Computed values

* cadmium tin selenide (Cd2SnSe4) in P-42m, No. 111: r2SCAN+rVV10 V/N 28.7 Å^3/atom